DFT results

monoclinic YBa₅O₆ (C2/m, No. 12); r2SCAN+rVV10; net moment: 0.00 μB/atom
monoclinic SnTa₄ (C2/m, No. 12); DFT-r2SCAN; net moment: 0.00 μB/atom
monoclinic VBiPbO₅ (C2/m, No. 12); DFT-r2SCAN; net moment: 0.00 μB/atom
MnCoAl5 (P4/mmm); DFT-r2SCAN (remark: the magnetic order is undecided); net moment: 0.50 μB/atom
Mg8Sc15NbO32 (R-3m); PBE0 (remark: the magnetic order is undecided); net moment: 0.04 μB/atom
AuVP2Se6 (P1); r2SCAN+rVV10 (remark: the magnetic order is undecided); net moment: 0.20 μB/atom
tetragonal Ir₁₆Hf₁₅La₈Ca (P-4m2, No. 115); DFT-r2SCAN; net moment: 0.00 μB/atom
tetragonal MgLa₂Si₂ (P4/mbm, No. 127); DFT-r2SCAN; net moment: 0.00 μB/atom
cubic Zn₂PtTi (Fm-3m, No. 225); DFT (LDA); net moment: 0.00 μB/atom
cubic GaCe₇ (Fm-3m, No. 225); DFT-r2SCAN (remark: the magnetic order is undecided); net moment: 0.00 μB/atom
tetragonal Al₃AgAs₂Se₂ (P-4m2, No. 115); DFT-HSE06; net moment: 0.00 μB/atom
tetragonal Hg₇SrRb₁₆F₃₂ (P4/mmm, No. 123); DFT-r2SCAN; net moment: 0.00 μB/atom
IrGa3 (P42/mnm); DFT-r2SCAN; net moment: 0.00 μB/atom
hexagonal CuK₃Rb₂As₂ (P6₃/mmc, No. 194); DFT-r2SCAN; net moment: 0.00 μB/atom
monoclinic IrGeAs (P2₁/c, No. 14); DFT-r2SCAN; net moment: 0.00 μB/atom
tetragonal Zn₈CdMg₇Si₁₆As₃₂ (I-4, No. 82); r2SCANh; net moment: 0.00 μB/atom